Computed values

When Al2O3 (R-3c) is measured, the band gap is 8.7 eV (α, single crystal). α-aluminum(III) oxide in R-3c was studied in HSE06@PBE, where its calculated bandgap equals 7.93 eV. Within PET-OMat-S (machine-learned potential), Hf5C2N3 in C2/m is found to have a compression modulus of 246 GPa.